DFT results

We ran r2SCAN on CsC4O2N2H3S (C2/m) and found that its N–H nearest-neighbor distance is 1.03 Å, its C–H nearest-neighbor distance is 1.08 Å, its C–O nearest-neighbor distance is 1.26 Å, its C–N nearest-neighbor distance is 1.35 Å, its C–S nearest-neighbor distance is 1.69 Å and its Cs–O nearest-neighbor distance is 3.12 Å.